Simulation summary

At the HSE06 ΔSCF on r2SCAN geometries level, substitutional Al on the Ge site next to substitutional As on the Ge site (Al$_{\mathrm{Ge}}$–As$_{\mathrm{Ge}}$) in rutile GeO$_{2}$ (charge 0, atom: Al with 6 O at 1.87 to 1.91 Å, part of the defect) (remark: such values missed their lab check, which had only other elements) shows a core-level Al 2p binding-energy shift (relative to Al on Ge's site at charge -1) of 0.49 eV.

At the LDA level, BaTiO$_{3}$ (perovskite, 8 f.u.) with Ca-for-Ti substitution (×1) and O vacancy (×1) (cell relaxed to zero stress, most favorable configuration found, in space group Pm, pseudocubic coordinate system with a ≤ b ≤ c) (remark: the same calculation in r2SCAN+rVV10 missed its lab check; functionals give different space groups; the cell is polar, so this may be a frozen ferroelectric's response) shows a soft-mode frequency along a of 68 cm-1, a soft-mode share of the ionic permittivity along a of 0.29 and a soft-mode share of the ionic permittivity along c of 0.21.

At the optB88-vdW//rev-vdW-DF2 level, SiH$_{2}$CH$_{3}$ adsorbed on Co-precovered (5.4 nm⁻²) Si-terminated CoSi$_{2}$(111) (in-plane cell area 1.12 nm²) (remark: the same calculation in rev-vdW-DF2 missed its lab check on clean surfaces) shows a formation energy (against CH4(g), SiH4(g) and H2(g)) of -1.79 eV and a change in adsorption energy from the clean surface (positive if weaker) of -1.21 eV.

According to LDA + Kubo-Greenwood on PBEsol geometries, randomly distributed substitutional Nb on Rh sites in Rh in Fm$\bar{3}$m, cubic (12.0 defects per 100 lattice sites, static lattice, directionally averaged) has a residual resistivity of 32.0 μΩ cm and a residual resistivity per defect concentration of 2.7 μΩ cm per % of sites.

According to PBEsol ΔSCF on r2SCAN+rVV10 geometries, a W atom (in C5O5W; bonded to 5 C, and to 2 Pt of the surface) of the adsorbed product of the step W(CO)6 → W(CO)5* + CO* on bare Pt(111) (coverage 0.94 per nm²) (remark: its lab check passed, but had no case like this; the program warned about the relaxation's electronic state; its calibration, in a metal, may not carry over; the product may have lower forms; less sure for a transition metal in a compound) has a core-level W 4f7/2 binding energy (from the Fermi level, calibrated to one measured line) of 31.07 eV.

According to HSE, near-interface N_O plus H in an a-Al$_{2}$O$_{3}$/a-In$_{3}$GaZn$_{2}$O$_{8}$ stack (0.1 Å into the a-In$_{3}$GaZn$_{2}$O$_{8}$ from interface 1) (remark: one site in one model; a metastable level; the glass itself may hold the carrier; this method missed its lab check) has a transition level above valence band of amorphous In3GaZn2O8 (+1/0) of 0.38 eV.

At the HSE06 on r2SCAN geometries level, an H atom (of a hydroxyl; nearest O at 1.014 and 1.61 Å; its O has Zn at 2.05 Å (which has 5 O), Zn at 2.09 Å (5 O), In at 2.27 Å (6 O)) at interstitial H (charge -1; as a hydroxyl; nearest metals Zn at 2.2 Å, In at 2.4 Å, In at 2.6 Å, Zn at 2.7 Å and Zn at 2.8 Å) in amorphous InGaZnO_x (In/Ga/Zn molar ratio 2/1/3) (remark: such values missed their lab check, which had only other elements; a learned potential made the glass; it may ionize in a larger cell; metals trap two of the electrons, and in HSE06 such forms are almost never as stable as charge +1) shows a quadrupole coupling C_Q of ²H of 0.158 MHz and a field-gradient asymmetry η of 0.09.

According to binary-encounter-Bethe (BEB) theory on G0W0 levels//ωB97X-D3(BJ), gaseous AlCl2(StBu) (name: (tert-butanethiolato)dichloroaluminium) (remark: not checked against measurements) has a total electron-impact ionization cross section at 70 eV of 24.7 Å², a total electron-impact ionization cross section at 100 eV of 23.6 Å², a total electron-impact ionization cross section at 200 eV of 18.1 Å², a total electron-impact ionization cross section at 500 eV of 10.3 Å² and a total electron-impact ionization cross section at 1000 eV of 6.18 Å².